## triclinic CsKSb2STe2Se (#1)
TPSS results
remark: doubtful: it includes the strain energy of another functional's geometry
energy of mixing from K2Sb2STe2Se and Cs2Sb2STe2Se in the P1 structure: -3.093 meV/atom